Simulation summary

formula, case, method, remark, result
Cl₂ adsorption complex on an isolated two-dimensional MoS₂ single layer, "coverage 0.72 × 10¹⁴ cm⁻², molecular state", HSE06-D3//r2SCAN+rVV10, not checked against measurements, adsorption energy (negative if bound) -0.30 eV
wurtzite AlN with B on 2.08% of the cation sites, "stress-free, one quasi-random Al47BN48 cell, uniform polarization reversal through the layered hexagonal structure", r2SCAN+rVV10, -, volume per cation site (at the transition state) 19.37 Å³; c/a ratio (at the transition state) 1.297; theoretical band gap (at the transition state) 3.8 eV
reaction Ru(Me-amd)2* → Ru(Me-amd)* + Me-amd* on Ru(10-11), "Me-amd: N,N'-dimethylacetamidinate", rev-vdW-DF2, this method missed its lab check; a much lower path may exist; DFT didn't follow the whole path, activation barrier from the adsorbed reactant 1.67 eV
reaction Al(C2H5)2(Cp)* → Al(C2H5)2* + (Cp)* on Al-terminated θ-CuAl2(001), -, optB88-vdW//rev-vdW-DF2, this method puts whole depositions too far uphill, reaction energy (each species adsorbed separately) -0.31 eV
ionizing electron–TiF₂(NH₂) collision producing TiF₂ + NH₂⁺ + 2e in the gas phase, -, r2SCAN-D4//ωB97X-D3(BJ), not checked against measurements, thermochemical threshold energy at 0 K 15.18 eV
dissociation step *CHNH₂ → *NH₂ + *CH on F/Ir(111) with 9.7 F atoms per nm² already on the surface, 1.03 nm² surface supercell, harmonic transition-state theory on optB88-vdW//rev-vdW-DF2, the same calculation in rev-vdW-DF2 missed its lab check on clean surfaces' barriers, "log10 of the forward rate constant in s⁻¹ (200 °C) -0.4; log10 of the forward rate constant in s⁻¹ (300 °C) 2.1; log10 of the forward rate constant in s⁻¹ (400 °C) 3.8; log10 of the backward rate constant in s⁻¹ (300 °C, per site at unit coverages) 4.8"
amorphous In-Ga-Zn oxide (In:Ga:Zn = 10:1:1), "O atom (bonded to 3 In; 2.83 Å from the defect) at interstitial H (charge -1; as a hydroxyl; nearest metals Zn at 2.5 Å, In at 2.6 Å, In at 2.7 Å, In at 3.4 Å and In at 3.6 Å)", LAK on r2SCAN geometries, "such values missed their lab check; a learned potential made the glass; it may ionize in a larger cell; metals trap two of the electrons, and in HSE06 such forms are almost never as stable as charge +1; includes a lasting rearrangement of the glass", quadrupole coupling C_Q of ¹⁷O 2.78 MHz
acac overlayer on the (111) face of copper, "1.41 nm² cell, acac: acetylacetonate", optB88-vdW//rev-vdW-DF2, not checked against measurements, "mean formation energy per adsorbate (0.7 per nm², against CH4(g), H2O(g) and H2(g)) 4.73 eV; mean formation energy per adsorbate (1.4 per nm², against CH4(g), H2O(g) and H2(g)) 4.64 eV; mean formation energy per adsorbate (2.1 per nm², against CH4(g), H2O(g) and H2(g)) 4.64 eV; mean formation energy per adsorbate (2.8 per nm², against CH4(g), H2O(g) and H2(g)) 4.64 eV; mean formation energy per adsorbate (3.5 per nm², against CH4(g), H2O(g) and H2(g)) 4.73 eV; mean formation energy per adsorbate (4.3 per nm², against CH4(g), H2O(g) and H2(g)) 4.90 eV"
adsorbate-free In₂O₃(111) (bixbyite), "reaction InCl3* + pyridine(g) → InCl3(py)* (py = pyridine) at a top In atom (originally bonded to 5 O), surface unit cell of 1.78 nm²", r2SCAN+rVV10, not checked against measurements; a state may be metastable; the last uptake includes an O atom's return to its site, reaction energy of the ligand's uptake -0.91 eV
bond scission step SiHOCH(CH₂N(CH₃)₂)(CH₃)* → SiOCH(CH₂N(CH₃)₂)(CH₃)* + H* on the Si termination of NiSi₂(111), -, r2SCAN+rVV10//rev-vdW-DF2, not checked against measurements, reaction energy (each species adsorbed separately) -0.09 eV
InGaZnO₄ with an amorphous structure, "O atom (neighbours Ga at 1.91 Å (which has 4 O), Zn at 2.02 Å (4 O), In at 2.04 Å (5 O), In at 2.41 Å (6 O)), defect-free, melt-quenched sample 3, broadened by 1 eV, energy scale aligned to the experimental peak of ZnO", LAK with a full core hole on r2SCAN geometries, not checked against measurements; a learned potential made the glass, peak cross-section of the O K-edge absorption (1st of 3 peaks) 0.87 Mb; peak cross-section of the O K-edge absorption (2nd of 3 peaks) 0.82 Mb; peak cross-section of the O K-edge absorption (3rd of 3 peaks) 0.83 Mb
third transition state in the aqueous cleavage of the Si-H bond of SiH(SiH3)2-H (a cluster model of silicon) by OH⁻, "3 further explicit waters, etchant at 1 mol/L, associative path; at this point: H transfer", ωB97M-V/SMD//B3LYP-D4, -, intrinsic atomic orbital charge on the central Si 0.70 e; intrinsic atomic orbital charge on the leaving H -0.46 e